Computed values

r2SCAN+D3(BJ) run on SrAl₂Te₄ (Cccm, no. 66), neutral aluminum-site vacancy, 28-atom cell, chemical potentials of the pure elements finished: formation energy = 3.18 eV
r2SCAN run on Mn2TiCrTe6 (R3), neutral Te vacancy (site 2 of 2), 30-atom cell, from the pure elements finished: formation energy = 1.46 eV
r2SCAN run on ordered Ta₀.₃₇₅Nb₀.₆₂₅ (P4/mmm, no. 123), neutral niobium-site vacancy (site 2 of 3), supercell size: 32 atoms, chemical potential limit: Nb-rich finished: formation energy = 3.08 eV
LDA run on ordered Si₀.₅Ge₀.₅ (Imm2, no. 44), neutral silicon-site vacancy (site 3 of 5), supercell size: 32 atoms, chemical potential limit: Si-rich finished: formation energy = 2.99 eV
HSE06 run on MnZn2O3 (Cc), neutral H interstitial, 36-atom cell, from the pure elements (remark: doubtful: it includes the strain energy of another functional's geometry) finished: formation energy = 1.64 eV
HSE06 run on ordered Ga₀.₆₂₅Al₀.₃₇₅P₀.₂₅As₀.₇₅ (Pm, no. 6), neutral phosphorus-site vacancy (next to 2 Al and 2 Ga), 32-atom cell, chemical potentials of the pure elements (remark: doubtful: it includes the strain energy of another functional's geometry) finished: formation energy = 3.82 eV
r2SCAN+rVV10 run on Mg₉AgIn₂ (P4/mmm, no. 123), neutral silver-site vacancy, 48-atom cell, chemical potentials of the pure elements (remark: doubtful: it includes the strain energy of another functional's geometry) finished: formation energy = 1.18 eV
PBEsol run on ordered In₀.₂Ga₀.₄Al₀.₄N (Imm2, no. 44), neutral interstitial oxygen, 30-atom cell, chemical potentials of the pure elements finished: formation energy = 1.05 eV
MACE-MPA-0 (machine-learned potential) run on UIrSi₃ (I4mm, no. 107), neutral silicon-on-iridium antisite, 25-atom cell, chemical potentials of the pure elements finished: formation energy = 3.03 eV
optPBE-vdW run on Ta₂CoAl₃ (P6₃/mmc, no. 194), neutral cobalt-site vacancy, 36-atom cell, chemical potentials of the pure elements (remark: doubtful: it includes the strain energy of another functional's geometry) finished: formation energy = 2.09 eV
PET-OMat-S (machine-learned potential) run on ordered BaS₀.₂₅Se₀.₇₅ (R3̄m, no. 166), neutral selenium-site vacancy (site 2 of 2), 32-atom cell, chemical potentials of the pure elements finished: formation energy = 4.26 eV
r2SCAN+D3(BJ) run on InGa₃Al₂P₆ (C222, no. 21), neutral aluminum-on-gallium antisite (site 1 of 2), 24-atom cell, chemical potentials of the pure elements finished: formation energy = -0.44 eV
rMS-RPBEl run on As₈Te₃ (C2/m, no. 12), neutral arsenic-site vacancy (site 3 of 4), supercell size: 33 atoms, chemical potential limit: Te-rich (remark: doubtful: it includes the strain energy of another functional's geometry) finished: formation energy = 0.34 eV
LAK run on KLaGeS₄ (P2₁, no. 4), neutral germanium-on-sulfur antisite (site 3 of 4), 28-atom cell, chemical potentials of the pure elements (remark: doubtful: it includes the strain energy of another functional's geometry) finished: formation energy = 4.17 eV
optB88-vdW run on ordered MoS₁.₇₅Te₀.₂₅ (Cm, no. 8), neutral tellurium-on-sulfur antisite (site 5 of 7), 24-atom cell, chemical potentials of the pure elements (remark: doubtful: it includes the strain energy of another functional's geometry) finished: formation energy = 1.39 eV
r2SCAN+rVV10 run on Ti₃Ni₄Si₄ (C2/m, no. 12), neutral silicon-site vacancy (9-fold site), 33-atom cell, chemical potentials of the pure elements (remark: doubtful: it includes the strain energy of another functional's geometry) finished: formation energy = 3.68 eV
HSE06 run on Ca2PtPd3Al4 (P-4m2), neutral Pt vacancy, 40-atom cell, from the pure elements (remark: doubtful: it includes the strain energy of another functional's geometry) finished: formation energy = 2.30 eV
HSE06 run on Nb₂WReSe₈ (Pmm2, no. 25), neutral rhenium-on-selenium antisite (site 4 of 4), 24-atom cell, chemical potentials of the pure elements (remark: doubtful: it includes the strain energy of another functional's geometry) finished: formation energy = 4.56 eV
PBEsol run on Ba2TiFeO6 (Fm-3m), neutral Ti vacancy, 40-atom cell, from the pure elements finished: formation energy = 9.79 eV
PET-OMat-S (machine-learned potential) run on Mg₂BeCd₃Te₆ (P3m1, no. 156), neutral tellurium-site vacancy (site 6 of 6), 48-atom cell, chemical potentials of the pure elements finished: formation energy = 2.75 eV
PBEsol run on Ti3Mo13 (Amm2), neutral Mo vacancy (site 4 of 7), 32-atom cell, Ti-rich finished: formation energy = 3.75 eV
HSE06 run on Hf₂Se₃ (P2₁/m, no. 11), neutral interstitial selenium, supercell size: 30 atoms, chemical potential limit: Se-rich (remark: doubtful: it includes the strain energy of another functional's geometry) finished: formation energy = 1.68 eV
MACE-MPA-0+D3(BJ) (machine-learned potential) run on ordered Ga₀.₅Al₀.₅Sb (P4̄m2, no. 115), neutral antimony-site vacancy (next to 2 Al and 2 Ga), 48-atom cell, chemical potentials of the pure elements (remark: doubtful) finished: formation energy = 2.46 eV
PET-OMat-S (machine-learned potential) run on BaCaZnS3 (Cmcm), neutral Ca interstitial, 36-atom cell, from the pure elements finished: formation energy = 1.20 eV
PBEsol run on YFeGe2 (R-3m), neutral Y vacancy, 32-atom cell, from the pure elements (remark: not the ground state; doubtful) finished: formation energy = 3.42 eV
PBEsol run on Hf₂TiInN (P4/mmm, no. 123), neutral titanium-on-indium antisite, 30-atom cell, chemical potentials of the pure elements finished: formation energy = 0.02 eV
PET-OMat-S+D3(BJ) (machine-learned potential) run on GaAl₅N₆ (P3m1, no. 156), neutral aluminum-on-gallium antisite, 48-atom cell, chemical potentials of the pure elements finished: formation energy = -1.92 eV
LDA run on GaAlS₃ (R32, no. 155), neutral aluminum-on-gallium antisite, 40-atom cell, chemical potentials of the pure elements (remark: doubtful: it includes the strain energy of another functional's geometry) finished: formation energy = -1.34 eV
MACE-MPA-0 (machine-learned potential) run on CaSnN₂ (R3̄m, no. 166), neutral tin-site vacancy, 28-atom cell, chemical potentials of the pure elements finished: formation energy = 4.29 eV
HSE06 run on ordered HfPdCuIn₀.₅Ga₀.₅ (P4̄m2, no. 115), neutral indium-on-gallium antisite, 32-atom cell, chemical potentials of the pure elements (remark: doubtful: it includes the strain energy of another functional's geometry) finished: formation energy = 0.24 eV
WC run on Sr7Pd2Ag2 (Imm2), neutral Sr vacancy (next to 3 Ag and 2 Pd), 33-atom cell, from the pure elements (remark: doubtful: it includes the strain energy of another functional's geometry) finished: formation energy = 1.92 eV
r2SCAN run on V₃Ir (Fm3̄m, no. 225), neutral vanadium-site vacancy (next to 8 V), supercell size: 32 atoms, chemical potential limit: V-rich finished: formation energy = 1.83 eV